bare α-Al2O3(0001), surface Al atom (bonded to 3 O, and to Cl of the adsorbate; 0.3 Å above the adsorbate-free surface's top heavy atom) beside intact adsorbed SiH3Cl, coverage 0.73 per nm² by PBEsol ΔSCF on r²SCAN+rVV10 geometries (remark: its lab check passed, but had no case like this; partly dissociated, with a bond stretched by over 18%; its calibration, in a metal, may not carry over; at best metastable, as a reacted form is lower; a bond of the surface opens) => Al 2p3/2 core-level binding energy (CLBE, from the surface's pre-adsorption vacuum level, aligned to one measured peak) 78.29 eV